Simulation summary

## Co4Pt4NiRh5 (Pm)
r2SCAN results
remark: doubtful: it includes the strain energy of another functional's geometry
energy of mixing from Co2Pt2Ni3 and Co2Pt2Rh3 in the R3m structure: -3.039 meV/atom